Calculated properties

monoclinic C5H5FBrN (P21/m) / PET-MAD-S 1.6+D3(BJ) (machine-learned potential) / volume per atom 12.2 A^3/atom
tetragonal FeGe2 (iron digermanide) (P4/mmm), spins alternating (100) planes / AM05 / net magnetic moment μ 0.00 μB per atom
Li2SiSeO6 (R3) / RPA@r2SCAN / enthalpy of formation -1.92 eV atom⁻¹
monoclinic WHfS2Se2 (Cm) / rVV10 / mass per unit volume 7.423 g cm⁻³ / nearest-neighbor distance averaged over all atoms 2.530 Å / a-axis lattice constant 13.58 Å / length of lattice vector b 3.511 Å / c-axis length 6.108 Å / lattice angle β of the conventional cell 116.1 deg
monoclinic SnAg2SbSe4 (P2/m) / HSE06 / average DOS within approximately ±0.2 eV of the Fermi level 0.168 states/eV per atom
monoclinic GaAuY (C2/m) / SevenNet-0 (machine-learned potential) / volume per atom 21.1 A^3/atom
cubic Mg7Pt (Fm-3m) / SevenNet-l3i5 (machine-learned potential) (remark: without LO-TO splitting) / highest phonon wavenumber at q = 0 (without LO–TO splitting) 279 1/cm
trigonal V2Mo3TiN6 (P3m1) / PET-OMat-S (machine-learned potential) / stiffness matrix element C44 246.5 GPa / ν (Hill average) 0.231 / polycrystalline P-wave velocity 8.914 km/s / polycrystalline transverse sound velocity 5.271 km/s / θ_D from the mean sound velocity 818.7 K
Sr3CaO12 (C2), +5.4% shear strain between [010] and [001] / HSE06 / theoretical energy gap 4.55 eV
orthorhombic GaScY2N4 (Cmmm) / HSE06 / theoretical energy gap 1.68 eV
trigonal YLaGeN2O2 (P3m1) / MACE-MPA-0 (machine-learned potential) / volume per atom 17.4 A^3/atom
monoclinic TaPdF6 (C2/m) / rev-vdW-DF2 / average DOS within approximately ±0.2 eV of the Fermi level 0.773 states/eV per atom
Cs2AuH5 (I4mm) / optB88-vdW / volume per atom 22.2 A^3/atom
cubic RuLaNaH6 (F-43m) / WC / harmonic mean of the directional hole effective masses 2.816 m_e
trigonal InSnAu2Co (P3m1) / OFR2 / theoretical energy gap 0.00 eV
CsTlTaCl6 (P3m1), -3% biaxial strain in the (0001) plane / LDA / average DOS within approximately ±0.2 eV of the Fermi level 0.968 states/eV per atom